Simulation summary

Calculations on Mg2SiGeO6 [C2/m] with MS0 yield a ΔH_mix relative to MgSiO3 (Cmcm) and MgGeO3 (Cmcm) of 8.562 meV per atom.